Si(100)-(2×1) slab fully Cl-capped at the dimers, one Cl per dimer atom, etch step Cl(g) → Cl (on the site's own Si), with the surface's Ge-Si (the named bond) parted (the first reaction of Cl• near the Si-Ge back bond of (*Ge)(*Si)SiCl2; once the site has reacted with 1 Cl2; Ge in place of one of the site's Si neighbours), in-plane supercell area: 1.18 nm2 / r2SCAN+rVV10 (remark: includes the strain of a crowded layer; the path was followed in a higher electronic state; without the halogen atom's spin-orbit coupling) / ZPE correction to the reaction energy (separated reactants → product) 0.05 eV
bare anatase TiO₂(101), etch step (*F)(*O)TiF3 → the surface without it + TiF4(g) (TiF4 leaving; once the site has reacted with 4 HF), in-plane supercell area: 1.16 nm2 / r2SCAN+rVV10 / zero-point vibrational energy correction to the reaction energy, final state the separated products -0.01 eV
hydroxylated (101) face of α-cristobalite (SiO₂) bearing 4.9 Q³ silanols per nm², etch step (*O)SnF3 + HF(g) + H2O(g) → *OH + H2O(g) + SnF4(g) (HF breaking the last Sn-O back bond, with H2O as the proton's relay; once the site has reacted with 2 HF; Sn in place of the reacting Si atom; the site also has a dative bond to *OH), lateral cell size: 1.63 nm² / r2SCAN+rVV10 (remark: other bonds change too) / zero-point correction ΔE_ZPE to the energy of reaction from isolated reactants to isolated products 0.04 eV
amorphous HfO₂ network, reaction Hf-O + HBr → Hf-Br + H-O of one molecule with one Hf-O bond, one typical site: 2.21 Å bond, attacked Hf with 6 O neighbors, leaving O with 4 Hf neighbors, angles to the bond 92°, 97° and 121° / r2SCAN+rVV10 (remark: a learned potential made the glass; other bonds change too; the molecule falls apart with no barrier; includes a lasting rearrangement of the glass) / ZPE correction to ΔE_rxn (relative to the separated gas molecule and glass) 0.19 eV
clean Ge(001)-2×1, reaction SiH2(g) → SiH2* (addition to dangling bonds; the Si atom bridges the two sites) at neighbouring atoms of two dimers in one row (bare Ge and bare Ge), 2.56 nm² cell / r2SCAN+rVV10 (remark: a structure isn't fully relaxed) / ZPE correction to the reaction energy, separated reactants → product 0.15 eV
2×1-reconstructed Si(001), otherwise H-terminated, reaction CH3* + H* → CH4(g) (recombinative desorption) at neighbouring atoms of two dimers in one row (Si-CH3 and Ge-H), 2.36 nm² simulation cell / r2SCAN+rVV10 (remark: a state with two lone dangling bonds may have a lower, spin-polarized form) / change in zero-point energy on reaction to the separated products 0.01 eV
Pt(111) with 0.9 F per nm² on its terrace, etch step *PtF3 + *F → PtF4(g) (the Pt is an adatom, and takes F from the terrace), 1.07 nm² cell / r2SCAN+rVV10 (remark: its electronic state is in doubt; the open-shell product is less sure) / zero-point vibrational energy correction to the reaction energy, final state the separated products 0.00 eV